Computed values

formula; space group; method; formation energy [eV per atom]
YMg2Si2; P4/mmm; DFT-r2SCAN; -0.4